Computed values

CoMn<sub>5</sub> (P-62m) by r2SCAN (remark: doubtful: a missing or small moment may come from starting with too little spin, or none) → heat of formation 0.44 eV per atom
In<sub>2</sub>S<sub>2</sub>Te (I4<sub>1</sub>md) by PBEsol → heat of formation -0.46 eV per atom
SnTiCaBaO<sub>6</sub> (F-43m) by MACE-MPA-0 (machine-learned potential) → heat of formation -2.74 eV per atom
ordered TaVSi<sub>2</sub>Sb<sub>1.5</sub>P<sub>0.5</sub> (I4mm) by r2SCAN → heat of formation -0.30 eV per atom
AuAg<sub>2</sub>Na<sub>3</sub>F<sub>6</sub> (C2/m) by AM05 → heat of formation -1.80 eV per atom
Ni<sub>5</sub>Fe (P-62m) by LDA → heat of formation -0.03 eV per atom
MnK<sub>2</sub>H<sub>5</sub> (P4/mmm) by WC (remark: not the ground state; doubtful: it includes the strain energy of another functional's geometry) → heat of formation -0.20 eV per atom
La2CoSn (R3m) by vdW-DF → heat of formation -0.18 eV per atom
ordered Rb<sub>0.5</sub>Na<sub>0.5</sub>MgP (P4mm) by PBEsol+D3(BJ) → heat of formation -0.66 eV per atom
SnIn<sub>5</sub>Ni<sub>6</sub> (R32) by BLYP (remark: doubtful: it includes the strain energy of another functional's geometry) → heat of formation -0.04 eV per atom
BaMg2P2O8 (R-3) by r2SCAN+D3(BJ)-ATM → heat of formation -3.00 eV per atom
ScCuTe<sub>2</sub> (R3m) by TPSS (remark: doubtful: it includes the strain energy of another functional's geometry) → heat of formation -0.54 eV per atom
WCo3Si4 (R3) by PBEsol → heat of formation -0.45 eV per atom
AgLaSb (P6<sub>3</sub>/mmc) by N12 → heat of formation -0.77 eV per atom
BeZn4SSe4 (R3m) by r2SCAN → heat of formation -0.87 eV per atom
In<sub>4</sub>N<sub>3</sub>P (P3m1) by r2SCAN → heat of formation -0.03 eV per atom
IrBiTe (P213) by LAK → heat of formation -0.22 eV per atom
GaAuSe<sub>2</sub> (I-42m) by PBEsol → heat of formation -0.31 eV per atom
Sc<sub>3</sub>Na<sub>2</sub>RbSe<sub>6</sub> (Cm) by LDA → heat of formation -1.58 eV per atom
CuIrHf (Cmcm) by r2SCAN+D3(BJ)-ATM → heat of formation -0.66 eV per atom
B<sub>2</sub>NP (P3m1) by LDA → heat of formation -0.42 eV per atom
ordered Sr<sub>0.5</sub>Ca<sub>0.5</sub>MoO<sub>4</sub> (I-4) by r2SCAN+D3(BJ)-ATM → heat of formation -2.78 eV per atom
Zn<sub>4</sub>Cd<sub>2</sub>MgO<sub>7</sub> (R3m) by LDA (remark: doubtful: it includes the strain energy of another functional's geometry) → heat of formation -1.59 eV per atom
BeHg2S3 (Imm2) by r2SCAN → heat of formation -0.52 eV per atom